Calculated properties

Compound, Symmetry, Case, Theory, Remark, Result
a-SiOCN containing 11 at.% H (Si40O40N18C10H14 cell), -, "reaction Si-N + HBr → Si-Br + H-N of one molecule with one Si-N bond, at one 1.73 Å bond picked as typical, with the attacked Si bonded to 3 O and 1 N, and the leaving N to 3 Si at angles of 115° and 122° to the bond", PBE0-D3(BJ) on r²SCAN+rVV10 geometries, the glass is a bond-switching model; the highest of 2 saddles, calculated zone-center band gap of the transition-state supercell 6.51 eV
[MoO(C2H3O2)(OH)2(H2O)2] species in an aqueous medium, -, "octahedral, doublet, ligand bound by 1 carboxyl O; ligand, in any protonation state: acetate", B3LYP-D4/C-PCM with 12 explicit outer waters, -, mean Mo–O_carboxyl distance 2.092 angstrom; mean distance from molybdenum to its oxo oxygen atoms 1.687 angstrom; average molybdenum–hydroxide bond distance 1.956 angstrom; average Mo–Ow bond distance 2.212 angstrom; number of H-bonds donated to outer-shell waters 5; nHB accepted from outer-shell waters 4
outward diffusion of O at the Si-terminated PtSi(011) surface, -, "axes b < a < c, 1.3 O atoms/nm², from its most stable site up to 2.37 Å deep to that on the surface", RPBE on rescaled rev-vdW-DF2 geometries, "not checked against measurements; metastable, as a structure with a displaced host atom lies lower; the saddle leads to a state with a displaced host atom", ZPE-uncorrected overall barrier 0.99 eV
clean AlN(10-10) surface, -, "ordered monolayer of the thiol C12H23F3S (R-SH → RS* + H*, R = 12,12,12-trifluorododecyl, H* on a surface anion)", r²SCAN+rVV10 on rev-vdW-DF2 geometries, "not checked against measurements; a small difference, which magnifies errors", "incremental reaction energy per added molecule (2.59 → 3.24 nm⁻², negative if exothermic) -4.2 eV; incremental reaction energy per added molecule (3.24 → 4.32 nm⁻², negative if exothermic) -4.1 eV"
θ-Al2O3, -, "N_{O}-H_{i} pair, charge -1, spin 1/2, on the O site with 3 Al at a mean 1.83 Å, about Cs symmetry, nucleus: Al with 6 O at 1.82 to 2.01 Å, 4.1 Å from the atom with the most spin, mean of 2 alike", DD-PBE0 on HSE06 geometries, this charge is never the stable one; the isotropic part lacks core polarization, ²⁷Al Fermi contact coupling A_iso 35.7 MHz; b(²⁷Al) = (A∥ − A_iso)/2 1.34 MHz
a-InGaO (In:Ga = 1:2), -, "O atom (neighbours Ga at 1.86 Å (which has 3 O), Ga at 1.86 Å (5 O), In at 2.17 Å (5 O); 2.96 Å from the defect) at an O vacancy with one H 2.5 Å away (charge 0; as H on metal; the missing O was bonded to 1 In and 3 Ga; the metals nearest to the vacant site are Ga at 1.8 Å, Ga at 2.0 Å, Ga at 2.3 Å, In at 2.6 Å and Ga at 3.2 Å)", LAK on r²SCAN geometries, not checked against measurements; a learned potential made the glass; this form is never the stable one in HSE06, ¹⁷O Fermi contact term -41.1 MHz; principal ¹⁷O hyperfine coupling constant of smallest magnitude -33.8 MHz; ¹⁷O hyperfine coupling Ayy (intermediate-magnitude principal value) -34.0 MHz; ¹⁷O hyperfine principal value (largest in magnitude) -55.5 MHz
amorphous InGaZnO4 with 6.9 OH per nm², -, "band of the rock of CH3 bonded to C (mixed with the C-C stretch of CH3 bonded to C; the 3rd highest in wavenumber of 3 such; 2 modes per cell) at the reacting site after the step O-AlMe(OiPr)* + H2O → O-Al(OH)(OiPr)* + CH4 (earlier: AlMe2(OiPr) monomer binds at O-H and loses Me as CH4), 1.2 nm² cell", r²SCAN+rVV10, "not checked against measurements; one small patch, and a learned potential made the glass; the product may have lower forms", IR band intensity per simulation cell (electric field along the surface normal) 1.2 km/mol
(101)-oriented α-cristobalite SiO2 with surface concentrations of 2.4 × 10¹⁴ OSi(CH3)3/cm² and 2.4 × 10¹⁴ OH/cm², -, "S atom (in Cl2OS; bonded to O and 2 Cl, and to C of the surface) of reacted SOCl2 (turned into CH3Cl2OS (with CH3 from the slab, on Si)), coverage 0.61 per nm²", r²SCAN+rVV10, one of several forms of this termination; other products may be lower, d_S-O 1.67 angstrom; S-Cl bond length (min) 2.06 angstrom; max. S-Cl bond distance 2.43 angstrom; S–C bond length to the surface 1.80 angstrom; vertical distance above the highest heavy atom of the adsorbate-free surface -0.5 angstrom
bare W(110), -, "surface W atom (bonded to 10 W, and to Ti and Br of the adsorbate; level with the adsorbate-free surface's top heavy atom; one of 4 alike) beside reacted TiBr4 (split into Br2Ti (on W) and 2 × Br (on W)), coverage 0.88 per nm²", r²SCAN ΔSCF on r²SCAN+rVV10 geometries, "its lab check passed, but had no case like this; other products may be lower", "EB(W 4f7/2) (EF = 0, calibrated to one experimental line) 31.08 eV; ΔBE(W 4f7/2) vs. the substrate peak -0.31 eV; initial-state contribution to the substrate-referenced tungsten 4f7/2 binding-energy shift -0.22 eV; core-hole screening contribution to the W 4f7/2 BE shift relative to the substrate signal -0.09 eV"
Os, P6_3/mmc, "cleavage along the (0001) plane, cut between atomic planes 2.16 Å apart", r²SCAN, -, cleavage stress σ at an opening of 1.4 Å (unrelaxed) 22.9 GPa; cleavage stress σ at an opening of 1.9 Å (unrelaxed) 11.0 GPa; cleavage stress σ at an opening of 2.6 Å (unrelaxed) 3.45 GPa; cleavage stress σ at an opening of 3.6 Å (unrelaxed) 0.73 GPa
Ru(10-11) slab with a single Nb-for-Ru substitution at 2.3 Å depth, -, -, rev-vdW-DF2, this method missed its lab check on pure metals, Nb_Ru defect formation energy with chemical potentials from solid Nb and solid Ru -0.87 eV; energy of the impurity at this site relative to the same kind of site 4.4 Å deep (negative means more stable here) -0.28 eV
the aqueous cleavage of the Si-Ge bond of SiH(GeH3)2-GeH3 (a cluster model of SiGe) by water (helped by NH3), -, "3 further explicit waters, etchant at 1 mol/L, direct path with no adduct", ωB97M-V/SMD//B3LYP-D4, this method missed its lab check; ωB97M-V's barriers for Ge and SiGe are far above those from measured etch rates, gas-phase electronic contribution to ΔG‡ at 25 °C 29.6 kJ/mol; continuum solvation correction ΔΔG_solv to the free-energy barrier at 25 °C 4.3 kJ/mol; ZPE correction to the activation free energy at 25 °C -6.8 kJ/mol; thermal enthalpy contribution to ΔG‡ at 25 °C 3.1 kJ/mol; entropic contribution (−TΔS‡) to the Gibbs free energy of activation at 25 °C 49.6 kJ/mol
gas-phase ligand exchange TiCpCl3 + AlH3 → TiHCl3 + AlH2Cp, -, -, ωB97M-V//ωB97X-D3(BJ), -, Eckart transmission coefficient for the highest-energy transition state at 100 °C 1; Eckart transmission coefficient for the highest-energy transition state at 200 °C 1; Eckart transmission coefficient for the highest-energy transition state at 300 °C 1; Eckart transmission coefficient for the highest-energy transition state at 400 °C 1
gaseous PMe2(SiMe3), -, name: dimethyl(trimethylsilyl)phosphine, ωB97X-D3(BJ), -, Hirshfeld partial charge on phosphorus -0.01 e; Hirshfeld partial charge on each Me ligand -0.02 e; Hirshfeld charge on the trimethylsilyl ligand 0.06 e
atomic Si adsorbed on Si-terminated TaSi2(10-12) precovered with 11.8 Si per nm², -, 1.53 nm² cell, rev-vdW-DF2, the surface itself rearranges, adsorbate net charge from Bader charge analysis -0.04 e; change in work function due to adsorption -0.09 eV; highest-frequency harmonic mode of the adsorbate 382 cm^-1
V_N + S near the Al2O3/GaN(0001) interface, -, "1.5 Å into the GaN from interface 1, the Ga face, (0001), of GaN against Al2O3", r²SCAN, one site in one model; the defect moves or rebonds away from this site; includes a wider rearrangement of the stack; not checked against measurements, "passivation reaction energy (negative if exothermic) exchanging atoms with orthorhombic S8 (Fermi level at mid-gap of GaN) -1.42 eV; passivation reaction energy (negative if exothermic) from H2S, releasing H2 (Fermi level at mid-gap of GaN) -1.13 eV"
Al8SbAs7, F-43m, "Pd_{Al}, an ordered alloy, on the 16e site with 3 As + 1 Sb neighbours at a mean 2.49 Å", r²SCAN, the spin is unsure, number of unpaired spins in charge state +1 0.0; number of unpaired spins in charge state -2 1; Pd local moment for q = -2 (PAW sphere) 0.28 μB
OsAl, Pm-3m, "bromine trapped by the aluminum vacancy, Br next to 8 Os and 6 Al, including the vacancy's formation, Br taken from Br2 gas, removed Al referred to the pure element", RPBE on rescaled r²SCAN geometries, not checked against measurements, heat of solution without zero-point correction 5.43 eV; energy of dissolution (r2SCAN ZPVE included) 5.44 eV
In replacing Hf near the interface of an amorphous HfO2 layer on amorphous In3GaZn2O8, -, "0.7 Å into the amorphous HfO2 from interface 2, at a site bonded to 8 O", HISS, one site in one model; shallow levels aren't counted; includes a wider rearrangement of the stack, "stable charge state q at EF = EV (amorphous In3GaZn2O8) 1 e; q(EF = E_CBM), a-In3GaZn2O8 -1 e"
HfO2, Pca21, "Mg on Hf's site next to a vacancy of O, charge -1, spin 1/2, on the O site with 3 Hf at a mean 2.10 Å, about C1 symmetry, nucleus: O with 4 Hf at 2.10 to 2.32 Å, 2.2 Å from the atom with the most spin", r²SCAN on HSE06 geometries, the electron may be partly the host's own; in a test radical the isotropic part was over 25% off the all-electron value, Fermi contact hyperfine coupling a_iso of ¹⁷O -20.8 MHz; ¹⁷O dipolar hyperfine coupling T (A∥ = a_iso + 2T) -5.05 MHz
reconstructed bare β-Si3N4(0001), -, "one impact of a neutral 25 eV H atom, incident along the normal, on a line that passes 1.78 Å from N 0.8 Å below the top and 0.46 Å from Si 1.9 Å below the top, slab at 0 K, at the moment of the greatest force on the projectile", r²SCAN molecular dynamics, "one trajectory, not a mean", "force experienced by the projectile 67.4 eV/Å; projectile distance to the closest silicon atom 0.79 angstrom; depth z of the projectile (z = 0 at the topmost host atom, z > 0 below) 1.30 angstrom; E_kin,proj 8.26 eV"
AsH3 adsorbed on bare hexagonal La2O3(0001), -, "coverage 0.83 per nm², intact", rev-vdW-DF2//r²SCAN+rVV10, not checked against measurements, E_ads (negative for stable adsorption) -0.30 eV
a-InZnO (In:Zn = 1:1), -, "In atom (bonded to 5 O; 3.68 Å from the defect) at interstitial H (charge +1; as a hydroxyl; nearest metals In at 2.6 Å, Zn at 2.6 Å, In at 2.6 Å, In at 2.7 Å and In at 3.2 Å)", HSE06 on r²SCAN geometries, "such values missed their lab check, which had only other elements; a learned potential made the glass", ¹¹⁵In quadrupolar coupling constant C_Q 302 MHz
bilayer of GaSe-type GaInTe2 (Te-In-Ga-Te from the bottom) on GaSe-type GaInTe2 (Te-Ga-In-Te from the bottom) sliding from AbbA BccB to AbbA CaaC stacking, -, "sites lettered from the bottom, anions in capitals", r²SCAN+rVV10, not checked against measurements, a (constrained to the monolayer lattice constant aML) 4.176 angstrom; magnitude of the electrostatic potential step across a lone GaSe-type GaInTe2 layer on this lattice 0.125 V; change in the electrostatic potential step (top vacuum minus bottom vacuum) 51.5 mV; out-of-plane 2D switchable polarisation (magnitude of ΔPz/2) 0.228 pC/m; binding energy per area between adjacent layers 14.56 meV Å⁻²; interlayer sliding barrier 18.56 meV per unit cell
polar Pca2₁ HfO2 containing Er on 6.25% of cation sites together with compensating O-site vacancies on 1.56% of O sites, -, "(001) film at +2% biaxial strain, one quasi-random Hf30Er2O63 cell, uniform polarization reversal with the polar and spacer layers swapping roles", LDA, not checked against measurements; probably an upper bound, switching barrier Eb 28.8 meV per formula unit
MgO, Fm-3m, "Cu_{Mg}, charge +1, spin 1, about Oh symmetry, nucleus: Cu with 6 O at 2.03 Å, part of the defect and with the most spin", r²SCAN on HSE06 geometries, "transition-metal guests' couplings missed their lab check; much of the isotropic part may be the PAW potential's error; the orbital term is left out, and may be large", isotropic hyperfine coupling constant a_iso for ⁶³Cu -254 MHz
surface reaction CH2C(O)CHC(C)O_ads → CH2C(O)CHCO_ads + C_ads over Rh(100), -, -, harmonic transition-state theory on r²SCAN+rVV10//rev-vdW-DF2, the same calculation in rev-vdW-DF2 missed its lab check on barriers, lg(k_fwd/s⁻¹) at 200 °C 4.2; lg(k_fwd/s⁻¹) at 300 °C 5.8; lg(k_fwd/s⁻¹) at 400 °C 6.9; log10 of the reverse reaction rate per site in s⁻¹ at unit coverages and 300 °C -5.3
monoclinic ZrO2, P2_1/c, "Mn_{Zr}, charge +2, spin 1/2, about C1 symmetry, nucleus: O with 3 Zr at 2.16 to 2.23 Å, 2.96 Å from the atom with the most spin", PBEsol on HSE06 geometries, the ground state is unsure; may be spin-contaminated, Fermi contact hyperfine coupling a_iso of ¹⁷O 24.4 MHz; ¹⁷O dipolar hyperfine coupling T (A∥ = a_iso + 2T) 82.5 MHz; e²qQ/h for ¹⁷O -7.76 MHz; net spin within the atom's Voronoi cell -0.550 electrons
amorphous HfO2 film on amorphous InGaZn4O7, -, "O atom (bonded to 1 H at 0.98 Å, 1 Ga at 1.99 Å and 1 In at 2.20 Å; bonded to the added H; 5.3 Å into the amorphous InGaZn4O7 from the interface) at Al on Zn's site with added H (charge +2; 3.6 Å into the amorphous InGaZn4O7 from the interface) in a stack", r²SCAN ΔSCF on HSE06 geometries, atoms' shifts narrowly missed their lab check; one small model of the interface, ΔBE(O 1s) vs. the interior mean of defect-free amorphous InGaZn4O7 1.96 eV
wurtzite GaN, P63mc, "Sn on Ga's site next to a vacancy of Ga, charge 0, spin 1, about Cs symmetry, nucleus: N with 2 Ga at 1.88 Å and 1 Sn at 1.98 Å, 3.39 Å from the atom with the most spin", r²SCAN on HSE06 geometries, in a test radical the isotropic part was over 25% off the all-electron value, ¹⁴N isotropic hyperfine coupling constant 3.36 MHz; dipolar hyperfine coupling T of ¹⁴N (A∥ = A_iso + 2T) 1.08 MHz
H–Si(100)(2×1) with one Si–H bond per dimer atom, -, "surface Si atom (bonded to 3 Si, and to Ni of the adsorbate; level with the adsorbate-free surface's top heavy atom) beside the adsorbed product of the step Si-H* + Ni(iPr-amd)2 → Si-Ni(iPr-amd)* + HiPr-amd (iPr-amd = N,N'-diisopropylacetamidinato), coverage 0.85 per nm²", HSE06 ΔSCF on r²SCAN+rVV10 geometries, "its lab check passed, but had no case like this; the product may have lower forms", "Si 2p3/2 BE (vs. E_vac of the adsorbate-free surface, one-point calibration to experiment) 103.45 eV; ΔBE(Si 2p3/2) vs. the substrate peak -0.46 eV"
the first transition state in the aqueous cleavage of the Si-O bond of Si(OH)2F-OSi(OH)3 (a cluster model of SiO2) by water (helped by HF), -, "3 further explicit waters, etchant at 1 mol/L, associative path; at this point: Si-O forms and H transfer", B3LYP-D4/C-PCM, -, Si–O distance to the leaving group 1.655 angstrom; imaginary-mode frequency νi (magnitude) 119 cm^-1; bond-forming Si–O distance 1.875 angstrom; ∠(incoming group···central atom–leaving group) 91 degrees